[PET-OMAD-S (machine-learned potential)] TiRuPt in P63/mmc: bulk modulus B0 = 230 GPa
[DFT-HSE06] Ti2PtPdCu2Al2 in P-4m2 (remark: doubtful: it includes the strain energy of another functional's geometry): ΔHf = -0.73 eV atom⁻¹